First-principles data

Pd3Si4 (C2/m); MACE-MPA-0 (machine-learned potential); formation energy from the elements -0.3 eV atom⁻¹